Computed values

r²SCAN predicts that Sr7H12Br2 [P-6] has a root-mean-square displacement of strontium along the c axis at 298 K of 0.094 Å, a 298 K rms displacement ⟨u_⊥c²⟩^(1/2) of strontium atoms of 0.098 Å, a root-mean-square displacement of hydrogen along the c axis at 298 K of 0.165 Å, a 298 K rms displacement ⟨u_⊥c²⟩^(1/2) of hydrogen atoms of 0.164 Å, a root-mean-square displacement of bromine along the c axis at 298 K of 0.099 Å and a 298 K rms displacement ⟨u_⊥c²⟩^(1/2) of bromine atoms of 0.110 Å.
r2SCAN+U predicts that CrSnSbO6 [P42nm] has a root-mean-square displacement of chromium along the c axis at 298 K of 0.048 Å, a 298 K rms displacement ⟨u_⊥c²⟩^(1/2) of chromium atoms of 0.055 Å, a root-mean-square displacement of tin along the c axis at 298 K of 0.046 Å, a 298 K rms displacement ⟨u_⊥c²⟩^(1/2) of tin atoms of 0.055 Å, a root-mean-square displacement of antimony along the c axis at 298 K of 0.044 Å and a 298 K rms displacement ⟨u_⊥c²⟩^(1/2) of antimony atoms of 0.051 Å.
r²SCAN predicts that hexagonal La2O3 [P-3m1] has a root-mean-square displacement of lanthanum along the c axis at 298 K of 0.074 Å, a 298 K rms displacement ⟨u_⊥c²⟩^(1/2) of lanthanum atoms of 0.077 Å, a root-mean-square displacement of oxygen along the c axis at 298 K of 0.103 Å and a 298 K rms displacement ⟨u_⊥c²⟩^(1/2) of oxygen atoms of 0.099 Å.
r2SCAN+U gives MnO(OH) [Pnma] an rms displacement u_rms of Mn along [100] at T = 298 K of 0.077 Å, a root-mean-square displacement of manganese atoms along b at 298 K of 0.059 Å, a root-mean-square displacement of manganese along the c axis at 298 K of 0.070 Å, an rms displacement u_rms of O along [100] at T = 298 K of 0.087 Å, a root-mean-square displacement of oxygen atoms along b at 298 K of 0.073 Å and a root-mean-square displacement of oxygen along the c axis at 298 K of 0.076 Å.